DFT results

| formula | symmetry | system | method | remark | result |
|---|---|---|---|---|---|
| hydroxylated β-Ga2O3(010), with 5.8 terminal OH and 5.8 bridging OH per nm² | - | C atom (in C2H5S; bonded to 2 H, C and S) of the adsorbed product of the step OH* + EtSH → SEt* + H2O, coverage 0.73 per nm² | r2SCAN+rVV10 | the product may have lower forms | bond length C-H 1.09 Å; bond length C-C 1.52 Å; bond length C-S 1.83 Å; height above the adsorbate-free surface's top heavy atom 1.2 Å |
| non-crystalline In–Ga–Zn oxide with [In]:[Ga]:[Zn] = 4:2:3 | - | Ga atom (bonded to 5 O; 3.59 Å from the defect) at an O vacancy (charge +2; the missing O was bonded to 1 In, 1 Ga and 1 Zn; nearest metals Zn at 2.0 Å, Ga at 2.5 Å, In at 2.5 Å, Zn at 3.2 Å and Ga at 3.6 Å) | LAK on r2SCAN geometries | such values missed their lab check; a learned potential made the glass | quadrupole coupling C_Q of ⁷¹Ga 19.7 MHz |
| zinc monoxide | - | Pd-for-Zn substitution, net spin 2 μB at charge 0 and 1 μB at charge -1 | HISS | this method missed its lab check | transition level above valence band (0/-1) 2.96 eV; transition level below conduction band (0/-1) 0.50 eV |
| gaseous hexamethyldisilazane (SiMe3(NHSiMe3)) | - | C atom (bonded to 3 H and Si; one of 6 alike), isolated molecule | r2SCAN on r2SCAN+rVV10 geometries | - | Bader charge of C (ground state) -0.71 e; Bader charge of C (with the core hole, counting its charge) -1.36 e; range of the initial-state C 1s shifts over the like atoms (highest less lowest) 0.14 eV |
| polar orthorhombic (Pca21) ZrO2 with Ca on 3.12% of the cation sites and compensating vacancies on 1.56% of the O sites | - | (111) film at +2% biaxial strain, one quasi-random Zr31CaO63 cell, lowest unconstrained path found for polarization reversal in 32 formula units | HSE06 on r2SCAN+rVV10 geometries | - | calculated band gap (at the transition state) 5.42 eV |
| IrCl(CO)3* + AlCl3* → Ir(CO)3* + AlCl4* step on the (110) surface of IrAl with mixed Al/Ir termination | - | - | RPBE//rev-vdW-DF2 | only an estimate, as no saddle converged; further bonds break past the saddle | activation barrier from the separately adsorbed reactants 0.44 eV |
| SiHCl3 on the Co/Si-terminated (110) surface of CoSi2 | - | - | rev-vdW-DF2 | some starts fell apart, so it may be short-lived | shortest bond from adsorbate Cl to surface Co 2.57 Å; longest Cl-Si bond length within the adsorbate 2.09 Å; Si-H bond length within the adsorbate 1.48 Å |
| C54-titanium disilicide | - | W-for-Ti substitution | r²SCAN | not checked against measurements | lowest principal value of the elastic dipole (positive if it expands the crystal) -3.5 eV; middle principal value of the elastic dipole (positive if it expands the crystal) -2.8 eV; highest principal value of the elastic dipole (positive if it expands the crystal) -2.5 eV |
| gas-phase dissociative electron attachment e⁻ + AlBr3(NCMe) → AlBr3⁻ + MeCN | - | NCMe: acetonitrile | r2SCAN-D4//ωB97X-D3(BJ) | not checked against measurements | thermochemical threshold energy at 0 K -0.42 eV |
| non-crystalline In–Ga–Zn oxide with [In]:[Ga]:[Zn] = 1:1:4 | - | Zn atom (bonded to 4 O; 2.73 Å from the defect) at interstitial H (charge +1; as a hydroxyl; nearest metals Zn at 2.5 Å, Zn at 2.5 Å, Zn at 2.6 Å, Zn at 2.7 Å and Ga at 3.2 Å) | HSE06 on r2SCAN geometries | such values missed their lab check; a learned potential made the glass | quadrupole coupling C_Q of ⁶⁷Zn -21.7 MHz |
| gas-phase ion-pair formation e⁻ + IrCp(CO)(OH2) → IrCp(OH2)⁻ (as loosely held pieces) + CO⁺ + e⁻ | - | - | ωB97M-V//ωB97X-D3(BJ) | not checked against measurements | thermochemical threshold energy at 0 K 16.27 eV |
| decomposition of adsorbed SiOC(CH3)(CHC(CH3)(O)) to adsorbed acetylacetonate and adsorbed atomic silicon on the (111) surface of copper | - | acac: acetylacetonate | RPBE//rev-vdW-DF2 | - | activation barrier from the adsorbed reactant 1.03 eV |
| gallium-doped ZrO2 in the polar Pca2_1 phase, Ga on 6.25% of cation sites with compensating V_O on 1.56% of O sites | - | (111) film at +3% biaxial strain, one quasi-random Zr30Ga2O63 cell, single domain, axis 1 the long one and 3 along the polarization as counted from fluorite | r2SCAN+rVV10 | not checked against measurements; the polar phase is strongly distorted | elastic constant C11 265 GPa; elastic constant C22 343 GPa; elastic constant C33 360 GPa; elastic constant C23 114 GPa; elastic constant C13 76 GPa; elastic constant C12 91 GPa |
| free-standing monolayer 1H-MoS2 with a 21.8° tilt boundary of pentagons and heptagons, with S-S bonds | - | in a periodic sheet of 120 atoms | HSE06+rVV10 on r2SCAN+rVV10 geometries | the cell has a second, opposite boundary | highest filled level relative to the vacuum -5.77 eV; lowest empty level relative to the vacuum -5.17 eV |
| OH-terminated α-quartz SiO2(0001) (geminal silanols, 9.7 OH/nm²) | - | etch step (*O)Si(OH)3 + H2O(g) + NH3(g) → *OH + NH3(g) + Si(OH)4(g) (H2O breaking the last Si-O back bond, with NH3 as the proton's relay; once the site has reacted with 1 H2O), 1.44 nm² cell | HSE06-D3(BJ)//r2SCAN+rVV10 | r2SCAN+rVV10 missed its lab check on barriers; other bonds change too | reverse barrier (from the adsorbed products) 0.49 eV; overall barrier (largest rise from any state to a later one, desorption included) 2.12 eV |
| a-SiCN:H with 21 at.% H (modeled as Si46N32C26H28) | - | reaction Si-C + NH3 → Si-NH2 + H-C of one molecule with one Si-C bond, at the bond with the lowest transition state found | PBE0-D3(BJ) on r2SCAN+rVV10 geometries | barely checked against measurements; the glass is a bond-switching model; this glass's gap and easiest reactions may be those of defects; probably about 0.2 eV too low, to judge by coupled cluster on molecules | activation barrier (from the molecule's lowest state beside the bond) 0.54 eV |
| NiSi2 | Fm-3m | randomly placed C atoms on Si sites, 5.8 per 100 lattice sites, or 9% of the Si sites | PBEsol | many defects may have changed form on relaxing | root-mean-square displacement of the atoms from their lattice sites 0.31 Å; largest principal strain against the perfect crystal at equal volume (in any cell, uncertain by up to 2 points) 2.0 % |
| gas-phase reaction MoO2Br2 + Si(OH)2(OSiH3)2 → MoO(OSi(OH)(OSiH3)2)(OH)Br2 | - | second reactant: a molecular model of a geminal silanol; surface modeled: silica | ωB97M-V//ωB97X-D3(BJ) | not checked against measurements | activation enthalpy at 298 K (from separated reactants, singlet path) 60.8 kJ/mol |
| F⁻-induced scission of the Si-Cl bond of the halogen-etched Si model cluster Si(SiH3)3-Cl in water | - | 4 further explicit waters, etchant at 1 mol/L, associative path | PBE0-D3(BJ)/SMD//B3LYP-D4 | this method missed its lab check; rough, as its top isn't a saddle | Gibbs energy barrier at 25 °C (largest rise from the reactants or any minimum reached first) 42.5 kJ/mol; log10 of the Eyring rate per bond in s⁻¹ (25 °C, 1 mol/L of etchant) 5.3 |
| free pair of neutral bromine and hafnium atoms | - | lowest electronic state found, head-on collision, by centre-of-mass energy | scalar-relativistic LDA | not checked against measurements | distance of closest approach (at 300 eV) 0.910 Å; distance of closest approach (at 1000 eV) 0.674 Å; distance of closest approach (at 3000 eV) 0.4982 Å |
| gas-phase reaction Al(EtCp)Cl2 → AlHCl2 + cyclo[C(CHCH3)CHCHCHCH] | - | - | CCSD(T)//PBE0-D3(BJ) | the same calculation in ωB97M-V missed its lab check on main-group barriers; a bond opens before this saddle, over an unknown barrier | activation enthalpy at 298 K (one step) 191.3 kJ/mol |
| non-crystalline In–Ga–Zn oxide with [In]:[Ga]:[Zn] = 2:1:1 | - | O vacancy holding one H (charge +1) | r²SCAN | not checked against measurements; a learned potential made the glass; without the cell's charged background, about 0.2 eV higher per unit of positive charge; with the core hole its sign may differ; some sites include a lasting rearrangement of the glass | initial-state O 1s binding-energy shift (averaged over the O within 4 Å of the defect, relative to the same atoms without it, mean over 20 sites) 0.11 eV; initial-state O 1s binding-energy shift (averaged over the O within 4 Å of the defect, relative to the same atoms without it, lowest of 20 sites) -0.04 eV; initial-state O 1s binding-energy shift (averaged over the O within 4 Å of the defect, relative to the same atoms without it, highest of 20 sites) 0.21 eV |
| θ-aluminum(III) oxide | - | vacancy on the O sublattice, in its lowest form at each charge | HSE06 | not checked against measurements | relaxation volume (charge 0) -1.8 Å³; slope of the formation energy with tensile biaxial strain in the (001) plane (charge 0) 55 meV/%; slope of the formation energy with tensile strain under uniaxial stress along [100] (charge 0) -16 meV/% |
| gaseous Ru(O2CH)3 | - | name: tris(formato)ruthenium | ωB97M-V//ωB97X-D3(BJ) | not checked against measurements | adiabatic ionization energy 9.12 eV; vertical electron affinity 2.02 eV; adiabatic electron affinity 2.42 eV; anion vertical detachment energy 2.70 eV |